First-principles data

RbCsAu4As2 [#22] by r2SCAN+rVV10 → median optical transition energy 2.249 eV
TaNbO5 [#129] by PBEsol → median optical transition energy 6.322 eV
Lu3ScIn2F14 [#44] by PBEsol → median optical transition energy 8.931 eV, energy of mixing ΔE_mix (reference states: Sc2InF7 and Lu2InF7, both in space group Cmmm) 2.737 meV/atom
YGe2TaO8 [#119], S_O defect (site 1 of 2), 12.5% S by TM → median optical transition energy 7.267 eV
Lu4SnGe3O14 [#166] by HSE06 → median optical transition energy 11.40 eV
NaCd2InS4 [#121] by PBEsol → median optical transition energy 5.511 eV
LaBiO2Br2 [#99] by evGW0@r2SCAN → median optical transition energy 7.821 eV
Cu2CdGeS2Te2 [#1] by HSE06 → median optical transition energy 4.582 eV
Cu2ZnZrSe4 [#121] by MN15 → median optical transition energy 6.614 eV
VS2H [#160] by HSE06+BSE → median optical transition energy 3.761 eV
FrLi3S2 [#164] by rSCAN → median optical transition energy 6.594 eV
Sn4Hg2Se2STe3 [Pm] by SCAN+rVV10 → median optical transition energy 2.063 eV